Calculated properties

According to PBEsol, BaLaBiCl8 in C2 has a mean distance from La to its 8 nearest neighbours of 2.865 Å and a mean distance from Bi to its 8 nearest neighbours of 2.834 Å.
According to PBEsol, LaNdZr2O7 in Imma has a mean distance from La to its 8 nearest neighbours of 2.526 Å.